Calculated properties

We ran binary-encounter-Bethe (BEB) theory on Hartree-Fock orbitals with an ωB97M-V threshold on gaseous Ca(O2CH)2 (name: bis(formato)calcium) (remark: not checked against measurements) and found that its total electron-impact ionization cross section at 12 eV is 0.0666 Å² and its total electron-impact ionization cross section at 15 eV is 0.836 Å². We ran binary-encounter-Bethe (BEB) theory on G0W0 levels//ωB97X-D3(BJ) on gaseous RuH2F2 (name: difluorodihydridoruthenium) (remark: not checked against measurements) and found that its total electron-impact ionization cross section at 12 eV is 0.0849 Å², its total electron-impact ionization cross section at 15 eV is 0.607 Å², its total electron-impact ionization cross section at 20 eV is 2.39 Å², its total electron-impact ionization cross section at 30 eV is 5.02 Å², its total electron-impact ionization cross section at 50 eV is 7.40 Å² and its total electron-impact ionization cross section at 70 eV is 8.25 Å². When gaseous SiH3(OMe) (name: methoxysilane) is calculated with binary-encounter-Bethe (BEB) theory on G0W0 levels//ωB97X-D3(BJ) (remark: not checked against measurements), the total electron-impact ionization cross section at 12 eV is 0.0880 Å², the total electron-impact ionization cross section at 15 eV is 0.891 Å², the total electron-impact ionization cross section at 20 eV is 2.86 Å², the total electron-impact ionization cross section at 30 eV is 5.88 Å², the total electron-impact ionization cross section at 50 eV is 8.31 Å² and the total electron-impact ionization cross section at 70 eV is 8.84 Å². When gaseous AuCl (name: gold monochloride) is calculated with binary-encounter-Bethe (BEB) theory on G0W0 levels//ωB97X-D3(BJ) (remark: not checked against measurements), the total electron-impact ionization cross section at 12 eV is 0.501 Å², the total electron-impact ionization cross section at 15 eV is 2.03 Å², the total electron-impact ionization cross section at 20 eV is 4.48 Å², the total electron-impact ionization cross section at 30 eV is 7.52 Å², the total electron-impact ionization cross section at 50 eV is 9.83 Å² and the total electron-impact ionization cross section at 70 eV is 10.3 Å². When gaseous BCl2I (name: dichloroiodoborane) is calculated with binary-encounter-Bethe (BEB) theory on G0W0 levels//ωB97X-D3(BJ) (remark: not checked against measurements), the total electron-impact ionization cross section at 12 eV is 0.626 Å², the total electron-impact ionization cross section at 15 eV is 2.55 Å², the total electron-impact ionization cross section at 20 eV is 5.99 Å², the total electron-impact ionization cross section at 30 eV is 10.3 Å², the total electron-impact ionization cross section at 50 eV is 13.3 Å² and the total electron-impact ionization cross section at 70 eV is 13.6 Å². We ran binary-encounter-Bethe (BEB) theory on G0W0 levels//ωB97X-D3(BJ) on gaseous Ti(CH2tBu)Cl3 (name: trichloro(neopentyl)titanium) (remark: not checked against measurements) and found that its total electron-impact ionization cross section at 12 eV is 0.281 Å², its total electron-impact ionization cross section at 15 eV is 3.45 Å², its total electron-impact ionization cross section at 20 eV is 10.2 Å², its total electron-impact ionization cross section at 30 eV is 19.4 Å², its total electron-impact ionization cross section at 50 eV is 26.7 Å² and its total electron-impact ionization cross section at 70 eV is 28.0 Å². When gaseous BCl2(OH) (name: dichloro(hydroxy)borane) is calculated with binary-encounter-Bethe (BEB) theory on G0W0 levels//ωB97X-D3(BJ) (remark: not checked against measurements), the total electron-impact ionization cross section at 12 eV is 0.00723 Å², the total electron-impact ionization cross section at 15 eV is 0.931 Å², the total electron-impact ionization cross section at 20 eV is 3.15 Å², the total electron-impact ionization cross section at 30 eV is 6.43 Å², the total electron-impact ionization cross section at 50 eV is 9.27 Å² and the total electron-impact ionization cross section at 70 eV is 9.92 Å². We ran binary-encounter-Bethe (BEB) theory on Hartree-Fock orbitals with an ωB97M-V threshold on gaseous CoOCl2 (name: dichlorooxocobalt) (remark: not checked against measurements; Hartree-Fock's electronic state differs from DFT's, so it's rougher) and found that its total electron-impact ionization cross section at 12 eV is 0.0198 Å². We ran binary-encounter-Bethe (BEB) theory on G0W0 levels//ωB97X-D3(BJ) on gaseous NiOBr (name: bromooxonickel) (remark: not checked against measurements) and found that its total electron-impact ionization cross section at 12 eV is 0.316 Å², its total electron-impact ionization cross section at 15 eV is 1.52 Å², its total electron-impact ionization cross section at 20 eV is 3.47 Å², its total electron-impact ionization cross section at 30 eV is 6.00 Å², its total electron-impact ionization cross section at 50 eV is 8.17 Å² and its total electron-impact ionization cross section at 70 eV is 8.74 Å². When gaseous HfCl3(NSi2H6) (name: trichloro(disilylamido)hafnium) is calculated with binary-encounter-Bethe (BEB) theory on G0W0 levels//ωB97X-D3(BJ) (remark: not checked against measurements), the total electron-impact ionization cross section at 12 eV is 0.203 Å², the total electron-impact ionization cross section at 15 eV is 3.30 Å², the total electron-impact ionization cross section at 20 eV is 9.58 Å², the total electron-impact ionization cross section at 30 eV is 17.7 Å², the total electron-impact ionization cross section at 50 eV is 23.6 Å² and the total electron-impact ionization cross section at 70 eV is 24.4 Å².